Computed values

gas-phase reaction CoI2 → CoI + I; ωB97M-V//PBE0-D3(BJ) (remark: not checked against measurements; unsure, as CCSD(T) disagrees; spin-orbit coupling is treated only roughly); enthalpy change for the reaction at 298 K: 261.8 kJ/mol
gas-phase reaction Al(C2H5)F2 → Al(CH2)F2 + CH3; r2SCAN+rVV10//PBE0-D3(BJ) (remark: not checked against measurements); enthalpy change for the reaction at 298 K: 316.6 kJ/mol
homogeneous gas reaction in which WOF4 and Al(CH3)3 swap ligands to yield WO(CH3)F3 and Al(CH3)2F; CCSD(T)//ωB97X-D3(BJ) (remark: not checked against measurements); molar reaction enthalpy ΔrH at T = 298 K: -70.9 kJ/mol
the gas-phase oxidative addition IrCl(CO)3 + HCl → IrHCl2(CO)3; r2SCAN-D4//ωB97X-D3(BJ) (remark: the same calculation in ωB97M-V missed its lab check on transition metals' reaction enthalpies; the path may end in a higher isomer of the product); molar reaction enthalpy ΔrH at T = 298 K: -24.4 kJ/mol
gas-phase reaction Si(CH3)3(N(C(CH3)(NCH3))(CH3)) → HMe-amd + Si(CH2)(CH3)2, HMe-amd: N,N'-dimethylacetamidine; optB88-vdW//PBE0-D3(BJ) (remark: not checked against measurements); enthalpy change for the reaction at 298 K: 249.5 kJ/mol
gas-phase silylation Cu(acac)2 + SiH4 → Cu(SiH3)(acac) + Hacac, Hacac: acetylacetone (enol), acac: acetylacetonate; ωB97M-V//ωB97X-D3(BJ) (remark: not checked against measurements); molar reaction enthalpy ΔrH at T = 298 K: 124.0 kJ/mol; Gibbs free energy of reaction at 100 °C and 1 bar: 99.8 kJ/mol; Gibbs free energy of reaction at 200 °C and 1 bar: 93.2 kJ/mol; Gibbs free energy of reaction at 300 °C and 1 bar: 86.5 kJ/mol; Gibbs free energy of reaction at 400 °C and 1 bar: 79.9 kJ/mol
homogeneous gas reaction in which Si(OCH3)4 and Al(CH3)3 swap ligands to yield Si(CH3)(OCH3)3 and Al(CH3O)(CH3)2; PBE0-D3(BJ)//ωB97X-D3(BJ) (remark: not checked against measurements); molar reaction enthalpy ΔrH at T = 298 K: -30.7 kJ/mol
WBr5 + SiH4 → W(SiH3)Br4 + HBr (silylation, gas phase); PW6B95-D3(BJ)//ωB97X-D3(BJ) (remark: not checked against measurements; strong spin-orbit coupling is left out); molar reaction enthalpy ΔrH at T = 298 K: 69.2 kJ/mol
the gas-phase reaction Si(CH3)3(OCH(CH2N(CH3)2)(CH3)) → Si(CH3)3(OCH(CH2NCH3)(CH3)) + CH3; rev-vdW-DF2//PBE0-D3(BJ) (remark: not checked against measurements); enthalpy change for the reaction at 298 K: 317.5 kJ/mol
the gas-phase reaction SiF(CH3)3 → SiF(CH3)2 + CH3; CCSD(T)//PBE0-D3(BJ) (remark: not checked against measurements); enthalpy change for the reaction at 298 K: 396.6 kJ/mol
gas-phase reaction Al(C2H5)2(acac) → AlH(C2H5)(acac) + C2H4, acac: acetylacetonate; r2SCAN-D4//PBE0-D3(BJ) (remark: not checked against measurements); enthalpy change for the reaction at 298 K: 128.2 kJ/mol
homogeneous gas reaction in which SiCl4 and SiH3N(CH3)2 swap ligands to yield SiCl3N(CH3)2 and SiH3Cl; ωB97M-V//ωB97X-D3(BJ) (remark: not checked against measurements); molar reaction enthalpy ΔrH at T = 298 K: -31.7 kJ/mol; Gibbs free energy of reaction at 100 °C and 1 bar: -34.0 kJ/mol; Gibbs free energy of reaction at 200 °C and 1 bar: -34.1 kJ/mol; Gibbs free energy of reaction at 300 °C and 1 bar: -34.1 kJ/mol; Gibbs free energy of reaction at 400 °C and 1 bar: -34.0 kJ/mol